Simulation summary

La3Pd2In9 (Immm) by r2SCAN meta-GGA -> reflectance (450 nm) 52 %, reflectance (550 nm) 54 %, reflectance (633 nm) 61 %, reflectance (650 nm) 61 %
Zr2Rh2Sn (#127) by r2SCAN meta-GGA -> reflectance (450 nm) 50 %, reflectance (550 nm) 54 %, reflectance (633 nm) 53 %, reflectance (650 nm) 53 %
Ca3NiGa3Si2 (#189) by r2SCAN meta-GGA -> reflectance (450 nm) 50 %, reflectance (550 nm) 60 %, reflectance (633 nm) 57 %, reflectance (650 nm) 56 %
SrZn3Al2 (#191) by r2SCAN meta-GGA -> reflectance (450 nm) 70 %, reflectance (550 nm) 66 %, reflectance (633 nm) 67 %, reflectance (650 nm) 68 %
Ti2Ni3Zn (#123) by r2SCAN meta-GGA -> reflectance (450 nm) 50 %, reflectance (550 nm) 46 %, reflectance (633 nm) 42 %, reflectance (650 nm) 43 %
Ca2Pd5Bi (I4mm) by r2SCAN meta-GGA -> reflectance (450 nm) 49 %, reflectance (550 nm) 53 %, reflectance (633 nm) 51 %, reflectance (650 nm) 52 %
VPd2 (#71) by r2SCAN meta-GGA -> reflectance (450 nm) 62 %, reflectance (550 nm) 62 %, reflectance (633 nm) 60 %, reflectance (650 nm) 60 %
Li3La2AlSn4 (#115) by r2SCAN meta-GGA -> reflectance (450 nm) 55 %, reflectance (550 nm) 51 %, reflectance (633 nm) 50 %, reflectance (650 nm) 49 %
Y4ZrAl5 (#123) by r2SCAN meta-GGA -> reflectance (450 nm) 57 %, reflectance (550 nm) 60 %, reflectance (633 nm) 61 %, reflectance (650 nm) 61 %
Y3AgAu2Zn2In (#38) by r2SCAN meta-GGA -> reflectance (450 nm) 51 %, reflectance (550 nm) 56 %, reflectance (633 nm) 60 %, reflectance (650 nm) 60 %
Ca2AuZn2As3 (#194) by r2SCAN meta-GGA -> reflectance (450 nm) 45 %, reflectance (550 nm) 43 %, reflectance (633 nm) 37 %, reflectance (650 nm) 36 %
Y4SbAsS2 (#10) by r2SCAN meta-GGA -> reflectance (450 nm) 28 %, reflectance (550 nm) 24 %, reflectance (633 nm) 22 %, reflectance (650 nm) 21 %